Compound; System; Functional; Remark; Stable charge state throughout the Si band gap [e]
nitrided SiO2 layer on Si(001); Si dangling bond (backed by three Si, a model of the Pb1 centre) with added F near the interface, 0.6 Å into the Si from interface 2; r2SCAN; "one site in one model; shallow levels aren't counted; a lower structure may be missing"; 0.00